DFT results

[r²SCAN] Cu3Al [Pmmn], free-standing 0.63 nm diameter [100] nanowire, with the a axis shorter than b, 11 atoms per repeat, as Al3Cu8, 300 K, current along the wire (remark: not checked against measurements): Sharvin conductance at a Fermi-level offset of -0.2 eV = 3.95 G₀, Sharvin conductance at a Fermi-level offset of -0.1 eV = 3.95 G₀, Sharvin conductance at a Fermi-level offset of +0.1 eV = 4.92 G₀, Sharvin conductance at a Fermi-level offset of +0.2 eV = 4.46 G₀